DFT results

Q: What does r²SCAN molecular dynamics give for the recoil ejection of HfCl from the surface of amorphous HfO2 with 6.7 OH per nm², then with OH replaced by Cl at 0.8 per nm² (single trajectory, 14.72 eV kick to the whole HfCl group along the outward normal (6 Hf-O surface bonds, Hf 2.19 Å below the topmost atom), 1.19 nm² cell at 0 K, fragment taken as the kicked atoms with the ligands they carried, less any lost on the way) (remark: may be off, as the trajectory didn't conserve energy well; a learned potential made the glass)?
A: The kinetic energy of the departing fragment along the normal (at 148.58 fs) is 2.20 eV, the kinetic energy of the departing fragment along the normal (at 185.18 fs) is 2.31 eV, the kinetic energy of the departing fragment along the normal (at 217.18 fs) is 2.71 eV, the kinetic energy of the departing fragment along the normal (at 251.39 fs) is 2.40 eV and the kinetic energy of the departing fragment along the normal (at 287.3 fs) is 1.61 eV.

Q: What does HSE06 on r²SCAN geometries give for an In atom (bonded to 6 O; 3.35 Å from the defect) at an O vacancy with one H 4.1 Å away (charge +1; as H on metal; the missing O was bonded to 4 In; the metals nearest to the vacant site are In at 2.2 Å, In at 2.3 Å, In at 2.5 Å, In at 2.7 Å and Zn at 2.9 Å) in amorphous In-Zn oxide (In:Zn = 5:1) (remark: such values missed their lab check, which had only other elements; a learned potential made the glass)?
A: The quadrupole coupling C_Q of ¹¹⁵In is 185 MHz.

Task: estimate the HISS result for an O vacancy with 2 N in place of 2 O beside it near the interface of orthorhombic Hf0.5Zr0.5O2(100) on amorphous SiO2 (in orthorhombic Hf0.5Zr0.5O2, 0.3 Å from interface 1) (remark: one site in one model; the defect moves or rebonds away from this site; includes a wider rearrangement of the stack; the same calculation in HSE06 missed its lab check).
Answer: transition level above valence band of orthorhombic Hf0.5Zr0.5O2 (+5/+3) 2.18 eV, transition level above valence band of orthorhombic Hf0.5Zr0.5O2 (+3/0) 2.39 eV and transition level above valence band of orthorhombic Hf0.5Zr0.5O2 (0/-2) 6.11 eV

Q: What does rev-vdW-DF2//r²SCAN+rVV10 give for the reaction NH3(g) → N(surface) + 3/2 H2(g) on (010)-oriented NiSi (Pnma axes, b shortest) with 3.5 nitrogen atoms per square nanometer adsorbed on its previously bare surface (simulation cell with a 1.13 nm² cross-section parallel to the surface) (remark: not checked against measurements; a rebuilt layer, which a real surface needn't reach; the starting surface has a lower form)?
A: The mean reaction energy (from zero up to this coverage) is -0.19 eV.

Task: estimate the r²SCAN + harmonic transition-state theory result for near-interface V_N, SiO2 on the polar faces of Al0.25Ga0.75N (0.7 Å into the Al0.25Ga0.75N from interface 2, the N face, (000-1), of Al0.25Ga0.75N against SiO2, total charge +2, reaction: H in the N vacancy → the vacancy + H on a nearby anion) (remark: one path at one site in one model; may include a change elsewhere in the stack; the products have a lower arrangement; only H's modes are counted; no tunnelling; not checked against measurements).
Answer: kinetic isotope effect on the reverse rate, hydrogen over deuterium (at 125 °C) 3.9 and kinetic isotope effect on the reverse rate, hydrogen over deuterium (at 400 °C) 2.4

Task: estimate the DFT-PBEsol result for the band of the C-H stretch of CH2 bonded to C and N (the lower in wavenumber of 2 such; 3 modes per cell) at the reacting site after the step N-H* + Hf(NEtMe)4 → N-Hf(NEtMe)3* + HNEtMe on Si(100)-2×1 saturated with one NH2 and one H per dimer (NH2 groups aligned on one side of the row) (cell covering 1.2 square nanometres) (remark: the product may have lower forms).
Answer: harmonic wavenumber (intensity-weighted mean) 2826 cm-1

Q: What does LAK on r²SCAN geometries give for an O atom (bonded to 3 Ga at 1.86 to 1.89 Å) in amorphous GaZnO_x (Ga/Zn = 5/1) (no defects, quench #8) (remark: such values missed their lab check; a learned potential made the glass)?
A: The quadrupole coupling C_Q of ¹⁷O is 5.22 MHz.

Task: estimate the HSE06 (partly with r²SCAN force constants) + T-matrix and Boltzmann transport result for Ga on C's site in 4H-SiC in P63mc (4H polytype, hexagonal (h) C site, neutral, 1 unpaired electron, 1e20 defects/cm³, averaged over directions) (remark: the same calculation in r2SCAN missed its lab check; leaves out scattering by the defect's spin or reorientation; rough, as its electronic state depends on the k-points).
Answer: lattice thermal conductivity at 300 K (with only the defect's mass change) 218 W/(m K) and lattice thermal conductivity at 300 K (with only the defect's force-constant change) 139 W/(m K)

Task: estimate the DFT-PBEsol result for a symmetric Σ5 [001] tilt grain boundary on the (210) plane of CsCl-type RuAl containing W in place of Ru (boundary loaded with 0.84 solute atoms per nm²) (remark: not checked against measurements).
Answer: segregation energy from the same sort of site in bulk RuAl (negative if bound) (most stable site) -1.87 eV

Task: estimate the ωB97M-V/SMD//B3LYP-D4 result for the transition state in the aqueous oxidation of the Si-H bond of Si(CH3)3-H (a cluster model of hydrogen-rich SiC or SiCO) by H2O2 (3 further explicit waters, etchant at 1 mol/L, one-step oxidation; at this point: Si-O forms, H-O forms, Si-H breaks, O-O breaks and 4 H transfers) (remark: probably too high, as this functional overestimates saddles with a long O-O bond).
Answer: Si-H Wiberg bond order (bond to the leaving group) 0.55, intrinsic atomic orbital charge on the central Si 1.32 e, intrinsic atomic orbital charge on the leaving H -0.04 e and Si-O Wiberg bond order (forming bond) 0.10

Q: What does DFT-r2SCAN give for Cl incorporated on the O sublattice (ClO) in baddeleyite (zirconium oxide) (charge 0, at a 3-fold site of O, C1 symmetry, atom: the defect's Cl, with 3 Zr and 9 O as neighbours)?
A: The single-atom (Einstein) wavenumber (stiffest axis, with all other atoms held) is 433 cm-1, the single-atom (Einstein) wavenumber (middle axis, with all other atoms held) is 272 cm-1 and the single-atom (Einstein) wavenumber (softest axis, with all other atoms held) is 190 cm-1.

Task: estimate the r²SCAN-D4/SMD//B3LYP-D4 result for W-O bond breaking by OH⁻(aq) in WO3 modeled as a WO2(OH)-OWO2OH cluster (microsolvated with 1 extra H2O, 1 mol·L⁻¹ etchant, hydrolysis mechanism) (remark: this method missed its lab check; includes the metal's uptake of water; the metal may hold too few waters; with so few waters the separated reactants lie too high, so the etchant seems too reactive; forms with a further bridge, which can be much lower, were left out).
Answer: Gibbs energy of the reactant complex relative to the separated reactants (25 °C) -135.7 kJ/mol

Q: What does HISS give for an O vacancy capturing one H in amorphous In-Y-O (In:Y = 5:1) (mean across sites, EF at CBM, reservoirs ½O2 and ½H2) (remark: a learned potential made the glass; not checked against measurements; some of its traps are shallow in r2SCAN, and may ionise in a larger cell)?
A: The formation energy (charge -1) is 4.84 eV.

Task: estimate the PBEsol ΔSCF on r²SCAN+rVV10 geometries result for a C atom (in C8H21N2Si; bonded to 3 H and C; one of 5 alike) of reacted SiH2(NHtBu)2 (split into C8H21N2Si (on Cu and O) and OH (with O from the slab, with no bond to the surface)) on clean Cu2O(111) surface (adsorbate coverage of 0.81 per nm²) (remark: not checked against measurements; another termination may be more stable; the surface is metastable, as it has a lower form; includes a rearrangement of the slab; other products may be lower).
Answer: core-level C 1s binding-energy shift (relative to C bonded to 3 H and C in gaseous SiH2(NHtBu)2) -0.49 eV

Q: What does TASK give for an O vacancy near the interface of orthorhombic HfO2(100) on amorphous Al2O3 (0.1 Å into the orthorhombic HfO2 from interface 2, at a site bonded to 1 Al + 2 Hf) (remark: one site in one model; a metastable level in HSE06; includes a wider rearrangement of the stack; the same calculation in HSE06 missed its lab check)?
A: The transition level above valence band of orthorhombic HfO2 (-1/-2) is 5.18 eV.

Task: estimate the RPBE//rev-vdW-DF2 result for the reaction SiH3CH3* → CH3* + SiH3* on Si-terminated TaSi2(10-12) precovered with 9.2 Cl per nm² (1.53 nm² cell) (remark: not checked against measurements; the surface itself rearranges; the layer rearranges into a higher form than its reference, and a lower one may exist; the layer has a lower arrangement that the search missed; may include a further rebuilding of the surface; the layer is metastable).
Answer: reaction energy (each species adsorbed separately) 2.82 eV